crystal, symmetry, system, theory, remark, result
Mn2HgSeTe2, P3m1, -, SevenNet-0 (machine-learned potential), not the ground state, lowest optical phonon at the zone centre (negative if imaginary) 21.62 cm⁻¹
Ba2TiRuO6, P4/mmm, -1% biaxial strain in the (001) plane, DFT (PBEsol), -, magnetic moment 0.04 μB per atom
YFe3GaBi, P-6m2, "+3% uniaxial deformation along [1-100], cell otherwise fixed", DFT (PBEsol), -, magnetic moment 0.00 μB per atom
cobalt monogermanide (CoGe), Pm-3m, -, DFT (PBE), -, magnetic moment 0.41 μB per atom
LiC, Immm, -, GW (G0W0 from PBE), -, calculated smallest direct gap 5.639 eV
NaLiFe2P2, P4mm, -, DFT (PBEsol), -, formation energy -0.61 eV per atom
ordered Ta0.4Nb0.6As, C2/m, 12 GPa, DFT (PBEsol), "doubtful: the cells may differ in a second way, such as a distortion that only some of them made, so their differences needn't come from the stated change", density of states within about 0.2 eV of the Fermi level 0.424 states/eV per atom
nickel oxide (NiO), R-3m, "+2.4% uniaxial deformation along [0001], cell otherwise fixed", revPBE, -, magnetic moment 0.00 μB per atom
Cs4HfTiCl12, R-3m, 2 GPa, DFT (PBEsol), -, calculated band gap 2.32 eV
SnGeO2, P4/nmm, -, MACE-MPA-0 (machine-learned potential), doubtful: it includes the strain energy of another functional's geometry, formation energy -1.23 eV per atom
rock-salt InN, Fm-3m, -1.5% biaxial strain in the (001) plane, DFT (PBEsol), -, lowest optical phonon at the zone centre (negative if imaginary) 212.4 cm⁻¹
Sr2PdO3, Immm, "+1.5% biaxial strain in the (100) plane, other dimensions held", DFT (PBE), -, "energy relative to the unstrained cell 5.980 meV/atom; mean in-plane stress, positive in tension 4.193 GPa"